Calculated properties

| crystal | space group | system | functional | remark | net moment [μB per atom] | experiment |
|---|---|---|---|---|---|---|
| cubic SrRuO3 | Pm-3m | - | DFT-PBE | doubtful | 0.44 | SrRuO3 (Pnma): saturation moment per atom 0.32 μB |
| Co<sub>2</sub>Fe<sub>2</sub>Mn | Fmmm, no. 69 | +0.75% (001) biaxial strain | DFT-PBEsol | - | 2.01 | - |
| CdCu<sub>2</sub>O<sub>4</sub>Sn | P-3m1, no. 164 | at 4 GPa | DFT-PBEsol | doubtful | 0.07 | - |
| F<sub>4</sub>MgMn | Cmmm, no. 65 | - | LAK | - | 0.83 | - |
| SSeV | P-6m2, no. 187 | - | PBE+D3(BJ) | - | 0.23 | - |
| C<sub>3</sub>Gd<sub>2</sub>Mo<sub>4</sub>Si<sub>3</sub> | Cmcm, no. 63 | - | PBE+U | - | 0.00 | - |
| dhcp Co | P63/mmc | - | PW91 | - | 1.60 | Co (fcc, Fm-3m): saturation moment per atom 1.74 μB (saturation magnetization) |
| Cu<sub>3</sub>Ir<sub>2</sub>Ni | P-3m1, no. 164 | - | revTPSS | - | 0.22 | - |